DFT results

formula, system, functional, remark, result
Si(110) with an on-top H monolayer (one per top Si) plus an additional 4.8 HF per nm², "recoil ejection of F from the surface, 8.576 eV primary knock-on atom F in the topmost position, 1 F–Si bond to the slab, directed along the normal toward vacuum, 1.25 nm² cell, 0 K, one simulation", r²SCAN molecular dynamics, -, potential energy change at 6 fs 1.77 eV; potential energy change at 13.03 fs 3.69 eV; potential energy change at 20.03 fs 4.81 eV; potential energy change at 30.53 fs 5.74 eV; potential energy change at 41.03 fs 6.29 eV; potential energy change at 54.53 fs 6.63 eV
"β-Si3N4(0001) with 6.0 NH2 and 6.0 NH per nm², after adding 5.3 HCl per nm²", "one impact of a neutral 50 eV Ar atom, incident along the normal, aimed at a point 0.1 Å from the highest Si atom, on a line that passes 1.22 Å from H 4.1 Å above the top and 0.33 Å from H 3.1 Å above the top, slab at 0 K, depths below the host's highest atom, negative above it", r²SCAN molecular dynamics, "the total energy wasn't well conserved; one trajectory, not a mean", potential energy change at 0.8 fs -0.01 eV; potential energy change at 5 fs 0.03 eV; potential energy change at 9.2 fs 0.64 eV; potential energy change at 13.4 fs 3.98 eV; potential energy change at 17.7 fs 10.21 eV; potential energy change at 18.6 fs 10.68 eV
"initially bare monoclinic HfO2(-111), then modified (added HCl: 0.8 per nm²)", "recoil ejection of HfCl from the surface, kick along the outward normal to the group HfCl as a whole with ligands that it shared with its neighbours, which has 6 Hf-O and 2 Cl-Hf bonds to the surface and whose Hf lies 1.82 Å below the highest atom, 1.31 nm² cell at 0 K, one trajectory after a recoil of 22.91 eV", r²SCAN molecular dynamics, -, potential energy change at 11.8 fs 2.03 eV; potential energy change at 23.8 fs 4.57 eV; potential energy change at 37.3 fs 6.70 eV; potential energy change at 52.3 fs 8.83 eV; potential energy change at 68.8 fs 9.99 eV; potential energy change at 88.3 fs 11.69 eV
hydroxylated α-Al2O3 (0001) slab with 15.3 bridging OH per square nanometre, "one impact of a neutral 50 eV Ar atom, normal incidence aimed 1.44 Å from H and 0.95 Å from O, the first 0.8 Å above the top and the second at the top, slab at 0 K, host's highest atom as depth zero with negative values above it", r²SCAN molecular dynamics, "the total energy wasn't well conserved; one trajectory, not a mean", potential energy change at 301 fs 15.39 eV; potential energy change at 423.5 fs 11.67 eV